When Sn4SiS6 (Cc, No. 9) is calculated with r2SCAN+rVV10, the average QTAIM charge of Sn is 1.05 e, the average QTAIM charge of Si is 2.68 e and the average QTAIM charge of S is -1.15 e.